{"formula": "Br7CaNa5", "sg": "No. 63", "xc": "r2SCAN+rVV10", "theoretical least direct gap [eV]": 4.79}
{"formula": "La6O12U", "sg": "No. 148", "xc": "DFT-r2SCAN", "theoretical least direct gap [eV]": 2.23, "theoretical band gap with spin-orbit coupling [eV]": 2.11}